Calculated properties

With ωB97M-V without VV10//ωB97X-D3(BJ), we obtain for gaseous W(NtBu)2(NMe2) (name: bis(tert-butylimido)(dimethylamido)tungsten) a dipole moment of 1.42 D.
With ωB97X-D3(BJ), we obtain for gaseous MoO(NHSi(OSiH3)3)F3 a dipole moment of 3.68 D.
Calculations on gaseous TiH(CH3)Cp2 with ωB97X-D3(BJ) yield a dipole moment of 1.83 D.
Calculations on gaseous GeEt4 (name: tetraethylgermane) with ωB97M-V without VV10//ωB97X-D3(BJ) yield a dipole moment of 0.00 D.
With PBE0-D3(BJ), we obtain for gaseous SnCl4(AsH3) a dipole moment of 1.46 D, a HOMO energy of -8.06 eV, a theoretical HOMO-LUMO gap of 4.94 eV, a zero-point energy of 72.4 kJ/mol, a standard entropy at 298 K of 481 J/(mol K) and a harmonic wavenumber of the strongest infrared band of 2231 cm-1.
Calculations on gaseous AlH3(NHMe2) with PBE0-D3(BJ) yield a dipole moment of 5.30 D, a HOMO energy of -7.36 eV, a theoretical HOMO-LUMO gap of 6.79 eV, a zero-point energy of 304.9 kJ/mol, a standard entropy at 298 K of 334 J/(mol K) and a harmonic wavenumber of the strongest infrared band of 1827 cm-1.
With ωB97M-V without VV10//ωB97X-D3(BJ), we obtain for gaseous Mo(NtBu)Cl (name: (tert-butylimido)chloromolybdenum) a dipole moment of 3.48 D.
Calculations on gaseous YCl3(NCMe) (NCMe: acetonitrile) with PBE0-D3(BJ) yield a dipole moment of 10.24 D, a HOMO energy of -8.25 eV, a theoretical HOMO-LUMO gap of 6.45 eV, a zero-point energy of 130.4 kJ/mol, a standard entropy at 298 K of 461 J/(mol K) and a harmonic wavenumber of the strongest infrared band of 364 cm-1.
With ωB97M-V without VV10//ωB97X-D3(BJ), we obtain for gaseous W(C6H6)2 (name: bis(benzene)tungsten) a dipole moment of 0.00 D.
With scalar-relativistic r²SCAN, we obtain for a neutral Cl atom interacting with a neutral Mn atom in vacuum (lowest-lying state found, taken as positive with the positive pole at Mn) a dipole moment (1.8 Å apart) of 0.00 D and a dipole moment (2 Å apart) of 1.23 D.
Calculations on a neutral Ta atom interacting with a neutral Tl atom in vacuum (lowest-lying state found, taken as positive with the positive pole at Tl) with scalar-relativistic r²SCAN yield a dipole moment (0.45 Å apart) of -2.32 D, a dipole moment (0.5 Å apart) of -2.36 D, a dipole moment (0.6 Å apart) of -3.86 D, a dipole moment (0.7 Å apart) of -6.34 D, a dipole moment (0.8 Å apart) of -4.29 D and a dipole moment (0.9 Å apart) of -3.90 D.
Calculations on a neutral Mn atom interacting with a neutral Tl atom in vacuum (lowest-lying state found, taken as positive with the positive pole at Tl) with scalar-relativistic r²SCAN yield a dipole moment (1.3 Å apart) of -0.47 D, a dipole moment (1.4 Å apart) of -2.42 D, a dipole moment (1.5 Å apart) of -0.77 D, a dipole moment (1.6 Å apart) of -0.78 D, a dipole moment (1.8 Å apart) of -0.88 D and a dipole moment (2 Å apart) of -1.03 D.
With scalar-relativistic r²SCAN, we obtain for a neutral Ca atom interacting with a neutral Mn atom in vacuum (lowest-lying state found, taken as positive with the positive pole at Mn) a dipole moment (0.2 Å apart) of 1.57 D, a dipole moment (0.25 Å apart) of 1.54 D, a dipole moment (0.3 Å apart) of -3.00 D, a dipole moment (0.35 Å apart) of -2.87 D, a dipole moment (0.4 Å apart) of -2.89 D and a dipole moment (0.45 Å apart) of -2.89 D.
Calculations on gaseous SiF3(NH2) (name: aminotrifluorosilane) with ωB97M-V without VV10//ωB97X-D3(BJ) yield a dipole moment of 2.81 D.
Calculations on gaseous AlCl2(NH2) with PBE0-D3(BJ) yield a dipole moment of 2.25 D, a HOMO energy of -8.08 eV, a theoretical HOMO-LUMO gap of 7.06 eV, a zero-point energy of 76.6 kJ/mol, a standard entropy at 298 K of 323 J/(mol K) and a harmonic wavenumber of the strongest infrared band of 711 cm-1.
With ωB97X-D3(BJ), we obtain for gaseous Ta(SiCl2I)I4 a dipole moment of 0.37 D.